Calculated properties

1. InAl4SbAs4 [R3m]: PBEsol formation energy -0.30 eV/atom
2. Mo2Ru3Ag3 [Amm2]: r2SCAN room-temperature resistivity 79.0 micro-ohm cm
3. TiTaNb2 [Pmmm]: HSE06 isotropic aggregate VS 2.070 km/s, Debye temperature from elastic wave velocities 267.4 K
4. HfCu2 [P6/mmm]: HSEsol theoretical Eg 0.00 eV
5. BaSrMgMoO6 [F-43m]: r2SCAN a 8.002 angstrom, volumetric mass density 5.719 g/cm^3, nearest-neighbor distance averaged over all atoms 2.118 angstrom
6. HgMn4S2Te3 [R3m]: PBEsol (remark: not the ground state) volume per atom 26.7 Å^3/atom
7. W2N [Pnnm]: PBEsol volume per atom 12.1 Å^3/atom
8. YAu2Ga3 [P6/mmm]: r2SCAN formation energy -0.47 eV/atom